[ωB97M-V/SMD//B3LYP-D4] wet-etch step in which HF in water breaks the Si–Si bond of the SiH3-SiH3 model of silicon, 1 explicit waters beyond the reactants, c(etchant) = 1 mol/L, direct, no adduct (remark: this method missed its lab check; a structure keeps a stray imaginary mode): electronic energy of the transition state relative to the separated reactants (Si-F forms, Si-Si breaks and 2 H transfers) = 105.0 kJ/mol
[ωB97M-V/SMD//B3LYP-D4] the aqueous cleavage of the In-N bond of In(OH)2(H2O)-NHIn(OH)2(H2O) (a cluster model of InN) by water, 3 further explicit waters, in pure water, hydrolysis (remark: this method missed its lab check; includes the metal's uptake of water; the metal may hold too few waters; forms with a further bridge, which can be much lower, were left out): electronic energy of the transition state relative to the separated reactants (In-N breaks and H transfer) = -40.5 kJ/mol, ΔEel(separated reactants → product complex) = -108.2 kJ mol⁻¹
[ωB97M-V/SMD//B3LYP-D4] the aqueous oxidation of the Si-Si bond of SiH(SiH3)2-SiH3 (a cluster model of silicon) by H2O2 with H3O⁺, 3 further explicit waters, etchant at 1 mol/L, its parts already together, one-step oxidation (remark: this method missed its lab check): electronic energy of the transition state relative to the separated reactants (2 Si-O bonds form, Si-Si breaks, O-O breaks and 3 H transfers) = 76.9 kJ/mol